Computed values

According to LAK on r2SCAN geometries, an H atom (neighbours Ga at 1.54 Å (which has 3 O); nearest O at 2.76 and 2.80 Å) at an O vacancy holding one H (charge 0; as H on metal; the missing O was bonded to 3 In and 1 Ga; nearest metals Ga at 1.9 Å, In at 2.6 Å, In at 2.6 Å, In at 3.2 Å and Ga at 3.2 Å) in low-density amorphous InGaZnO4 (5.53 g/cm³) (remark: a learned potential made the glass; this form is never the stable one in HSE06) has a net s spin on the atom (in its PAW sphere) of 0.006 electrons.